Relaxed structures from a DFT study of the aqueous cleavage of the Si-O bond of Si(OH)3-OSO2OH (a cluster model of SiO2 in sulfuric acid) by water (helped by NH3); 3 further explicit waters

They can include metastable forms and fragments. Learned potentials proposed many of the starting structures.

The reactants' complex (15 H, 1 N, 11 O, 1 S and 1 Si atoms, singlet), relaxed in B3LYP-D4 in a continuum of water:
29
pbc="F F F"
O 1.224 2.087 1.413
S 1.389 1.383 0.146
O 1.782 2.248 -0.959
O 2.223 0.189 0.253
O -0.085 0.872 -0.161
Si -0.868 0.083 -1.427
O -1.539 1.182 -2.409
O -2.058 -0.755 -0.717
O 0.201 -0.814 -2.25
O 1.186 -2.103 1.342
N -1.288 1.292 2.583
O 0.915 -3.151 -1.179
O 0.269 3.004 -3.195
O -1.396 -1.418 1.8
H 0.504 -1.688 -1.87
H -0.932 1.865 -2.804
H -1.901 -1.072 0.212
H -2.03 1.799 2.088
H 1.74 -2.486 2.039
H 1.631 -1.268 1.063
H -0.365 1.646 2.264
H -1.393 1.445 3.591
H -1.361 0.271 2.364
H 1.767 -3.475 -1.507
H 1.076 -2.904 -0.236
H 0.901 2.832 -2.464
H 0.75 2.77 -4.004
H -0.461 -1.741 1.725
H -1.881 -2.092 2.301

The products' complex (15 H, 1 N, 11 O, 1 S and 1 Si atoms, singlet), relaxed in B3LYP-D4 in a continuum of water:
29
pbc="F F F"
O -2.568 -0.144 1.959
S -1.289 0.787 1.991
O -1.542 1.718 3.068
O -1.214 1.429 0.666
O -0.136 -0.093 2.226
Si 0.727 -0.608 -1.881
O 0.793 -0.601 -3.514
O 1.781 0.501 -1.291
O -0.813 -0.169 -1.519
O 0.006 -2.683 1.064
N 0.802 3.05 -0.523
O 1.068 -2.101 -1.331
O -2.464 -1.827 -0.042
O 2.443 0.263 1.258
H -0.948 0.477 -0.785
H 1.582 -0.956 -3.951
H 2.106 0.364 -0.352
H 0.016 2.669 0.039
H 0.731 -2.354 -0.425
H 0.044 -1.83 1.545
H 1.461 3.548 0.085
H 1.274 2.236 -0.971
H 0.445 3.694 -1.238
H -2.55 -0.802 1.181
H -0.923 -2.716 0.759
H -3.322 -2.101 -0.402
H -1.99 -1.358 -0.767
H 2.925 -0.547 1.487
H 1.553 0.154 1.661

An intermediate (15 H, 1 N, 11 O, 1 S and 1 Si atoms, singlet), relaxed in B3LYP-D4 in a continuum of water:
29
pbc="F F F"
O 1.484 -2.54 -0.968
S 0.067 -2.748 -1.351
O -0.096 -3.802 -2.338
O -0.778 -2.92 -0.159
O -0.392 -1.43 -2.034
Si -0.362 0.278 -1.341
O -0.359 2.032 -0.792
O -1.17 0.802 -2.691
O 1.289 0.306 -1.204
O 0.964 2.605 1.376
N 1.947 -1.948 1.746
O 0.178 0.176 2.343
O -1.229 -0.16 0.022
O -2.682 3.231 -0.576
H 1.698 -0.577 -1.254
H -1.253 2.489 -0.723
H -1.429 0.095 -3.299
H 1.305 -1.171 2.028
H 0.792 1.771 1.877
H 1.923 2.63 1.234
H 2.921 -1.657 1.883
H 1.793 -2.188 0.74
H 1.763 -2.774 2.326
H -0.445 0.076 1.58
H -0.365 0.119 3.144
H 0.184 2.27 0.031
H -1.375 -1.125 0.097
H -3.361 2.613 -0.262
H -3.012 3.546 -1.433

An intermediate (15 H, 1 N, 11 O, 1 S and 1 Si atoms, singlet), relaxed in B3LYP-D4 in a continuum of water:
29
pbc="F F F"
O 1.046 -1.852 -2.375
S -0.22 -2.415 -1.866
O -0.682 -3.563 -2.634
O -0.112 -2.714 -0.416
O -1.286 -1.309 -2.004
Si -1.301 0.414 -1.133
O -1.338 2.007 -0.404
O -2.639 0.745 -2.062
O 0.257 0.694 -1.672
O 0.29 2.46 1.424
N 1.641 -1.248 1.296
O 2.201 1.328 0.081
O -1.504 -0.368 0.339
O -0.428 0.325 2.696
H 0.684 -0.08 -2.099
H -2.221 2.328 -0.171
H -2.933 0.009 -2.618
H 2.392 -1.821 1.693
H 0.049 1.726 2.083
H 1.156 2.151 0.999
H 1.022 -0.904 2.049
H 1.074 -1.814 0.628
H 2.04 -0.419 0.815
H 2.984 1.761 -0.292
H 1.571 1.17 -0.671
H -0.429 2.329 0.644
H -1.321 -1.325 0.302
H -1.021 0.325 3.462
H -0.973 0.059 1.908
